According to r2SCAN ΔSCF on r2SCAN+rVV10 geometries, an O atom (in C5H7O2; bonded to C, and to Al of the surface; accepting an H bond from O; O-C 1.28 Å, O-surface Al 1.86 Å) of reacted acetylacetone (enol) (split into C5H7O2 (on Al) and H (on O)) on α-Al2O3(1-102) after hydroxylation, with 4.1 OH/nm² in terminal and 4.1 OH/nm² in bridging positions (θ = 0.82 nm⁻²) (remark: not checked against measurements; other products may be lower) has a core-level shift (CLS) of O 1s with respect to O bound to C in the free acetylacetone molecule of -0.27 eV, an initial-state part of the O 1s shift (relative to O bonded to C in gaseous Hacac) of 0.71 eV and a final-state relaxation contribution to the O 1s core-level shift, referenced to O bonded to C in the free Hacac molecule of -0.98 eV.
At the r2SCAN ΔSCF on HSE06 geometries level, an O atom (bonded to 2 Si at 1.59 to 1.61 Å with an angle of 137°; 3.7 Å from the defect's centre; 3.1 Å into the amorphous SiO2 from the interface at the Si face (0001) of 4H-SiC) at a Si dangling bond (backed by three C) with added F (charge 0; at the interface at the Si face (0001) of 4H-SiC) in a stack of nitrided SiO2 on the polar faces of 4H-SiC (remark: atoms' shifts narrowly missed their lab check; one small model of the interface) shows a core-level shift (CLS) of O 1s from its mean binding energy inside the pristine (defect-free) amorphous SiO2 of -0.31 eV.
At the PBEsol ΔSCF on HSE06 geometries level, an added O atom (bonded to 1 N at 1.49 Å and 1 Ga at 1.79 Å with an angle of 95°; 0.2 Å into the amorphous SiO2 from the interface at the Ga face (0001) of GaN) at a Ga dangling bond (backed by three N) with added O (charge +1; 0.3 Å into the GaN from the interface at the Ga face (0001) of GaN) in a stack of GaN with SiO2 films on its polar faces (remark: atoms' shifts narrowly missed their lab check; one small model of the interface) shows a core-level shift (CLS) of O 1s from its mean binding energy inside the pristine (defect-free) amorphous SiO2 of 0.33 eV, an initial-state O 1s CLS vs. the mean line of the defect-free a-SiO2 interior of 2.02 eV and a final-state term in ΔE_B(O 1s), taking the interior mean of the defect-free amorphous SiO2 as zero of -1.69 eV.
According to r2SCAN ΔSCF on HSE06 geometries, an O atom (bonded to 2 Hf at 1.97 to 2.03 Å and 1 Zn at 2.16 Å; 5.2 Å from the defect's centre; 1.3 Å into the amorphous HfO2 from the interface) at an O vacancy with added 2 H (charge +2; 0.4 Å into the amorphous In3GaZn2O8 from the interface) in a stack of a-HfO2 on a-In3GaZn2O8 (remark: atoms' shifts narrowly missed their lab check; one small model of the interface) has a core-level shift (CLS) of O 1s from its mean binding energy inside the pristine (defect-free) amorphous HfO2 of -0.24 eV.
At the r2SCAN ΔSCF level, an O atom (neighbours Ga at 1.84 Å (which has 4 O), Ga at 1.89 Å (3 O), Zn at 2.05 Å (4 O); 2.44 Å from the defect) at an O vacancy (charge 0; the missing O was bonded to 2 Ga and 1 Zn; nearest metals Ga at 1.4 Å, Ga at 1.7 Å, Zn at 2.1 Å, Ga at 3.5 Å and Ga at 3.8 Å) in gallium zinc oxide (amorphous, 2 Ga per 1 Zn) (remark: not checked against measurements; a learned potential made the glass) shows an O 1s core-level binding energy shift relative to the O average in the defect-free film of -0.31 eV.
At the PBEsol ΔSCF on r2SCAN geometries level, the complex formed by Nb substituting for Zr and N substituting for O in monoclinic ZrO2 (P21/c) (charge 0, on the O site with 4 Zr at 2.15 to 2.27 Å, atom: O with 1 Nb at 1.97 Å and 2 Zr at 2.14 to 2.21 Å, 2.0 Å from the defect) (remark: such values missed their lab check) shows an O 1s BE shift referenced to the same crystallographic site in the pristine host of 0.19 eV and an O 1s core-level shift with respect to the site-averaged pristine bulk value of -0.04 eV.
According to PBEsol ΔSCF on HSE06 geometries, an O atom (bonded to 1 H at 0.97 Å, 1 Si at 1.69 Å and 1 In at 2.25 Å; bonded to the added H; 0.8 Å into the amorphous SiO2 from the interface) at N on O's site with added H (charge +5; spin moment 1 μB; 0.9 Å into the amorphous InGaZnO4 from the interface) in a stack of atomistic model 2 of the all-amorphous SiO2-on-InGaZnO4 stack (remark: atoms' shifts narrowly missed their lab check; one small model of the interface; the mean of any spin-split line; includes a wider rearrangement of the stack; an unsure alignment; atoms move off their sites) has a defect-induced shift in the O 1s binding energy of the same atom of 3.06 eV.
According to HSE06 ΔSCF on r2SCAN geometries, an O atom (of a hydroxyl; neighbours In at 2.10 Å (which has 6 O), In at 2.11 Å (5 O), In at 2.25 Å (6 O); H at 0.991 Å; 0.99 Å from the defect) at interstitial H (charge +1; as a hydroxyl; nearest metals In at 2.3 Å, In at 2.6 Å, In at 2.7 Å, In at 2.9 Å and In at 3.3 Å) in a-InGaZnO (In:Ga:Zn = 3:1:1) (remark: a learned potential made the glass; includes a lasting rearrangement of the glass; without the cell's charged background, about 0.2 eV higher per unit of positive charge) has an O 1s core-level binding energy shift relative to the O average in the defect-free film of 1.36 eV.
According to r2SCAN ΔSCF on r2SCAN+rVV10 geometries, an O atom (in C9H21O3Ti; bonded to C and Ti; accepting an H bond from O; one of 3 alike) of the adsorbed product of the step O-H* + Ti(OiPr)4 → O-Ti(OiPr)3* + iPrOH on hydroxyl-terminated beta-Ga2O3 (010) surface carrying 5.8 OH/nm² at terminal sites and 5.8 OH/nm² at bridging sites (θ = 0.73 nm⁻²) (remark: not checked against measurements; the product may have lower forms) has a ΔE_B(O 1s) relative to O bonded to C and Ti in the free TTIP molecule of 0.08 eV, an initial-state part of the O 1s shift (relative to O bonded to C and Ti in gaseous Ti(OiPr)4) of 1.20 eV and a final-state (screening) part of the O 1s shift (relative to O bonded to C and Ti in gaseous Ti(OiPr)4) of -1.12 eV.
At the LAK ΔSCF on r2SCAN geometries level, an O atom (neighbours Zn at 1.99 Å (which has 3 O), Zn at 2.09 Å (5 O), Zn at 2.17 Å (4 O), Zn at 2.21 Å (4 O), In at 2.23 Å (6 O); 2.63 Å from the defect) at an O vacancy holding one H (charge +1; as H on metal; the missing O was bonded to 4 Zn; nearest metals Zn at 1.9 Å, Zn at 1.9 Å, Zn at 2.1 Å, Zn at 2.6 Å and Zn at 3.2 Å) in indium zinc oxide (amorphous, 1 In per 5 Zn) (remark: not checked against measurements; a learned potential made the glass; without the cell's charged background, about 0.2 eV higher per unit of positive charge) shows an O 1s core-level binding energy shift relative to the O average in the defect-free film of -0.05 eV.
According to r2SCAN ΔSCF on HSE06 geometries, an O atom (bonded to 3 Al at 1.74 to 1.85 Å; 2.9 Å from the defect's centre; 1.3 Å into the amorphous Al2O3 from the interface at the N face (000-1) of Al0.25Ga0.75N) at an N dangling bond (backed by two Ga and one Al) with S in place of the N (charge 0; 0.6 Å into the Al0.25Ga0.75N from the interface at the N face (000-1) of Al0.25Ga0.75N) in a stack of Al2O3 on Al0.25Ga0.75N(0001) (remark: atoms' shifts narrowly missed their lab check; one small model of the interface; the glass has partly ordered) has a defect-induced shift in the O 1s binding energy of the same atom of -0.20 eV.
According to PBEsol ΔSCF on r2SCAN+rVV10 geometries, an O atom (in HOZn; bonded to H and Zn, and to Hf of the surface) of the adsorbed product of the step O-ZnEt* + H2O → O-Zn(OH)* + C2H6 (earlier: ZnEt2 binds at O-H and loses Et as C2H6) on hydroxylated monoclinic HfO2(-111) surface (2.3 terminal OH/nm², 2.3 bridging OH/nm²) (θ = 0.76 nm⁻²) (remark: not checked against measurements; the product may have lower forms) has an oxygen 1s core-electron binding energy shift (ΔCEBE) from O bonded to 2 H in gaseous H2O of -3.04 eV.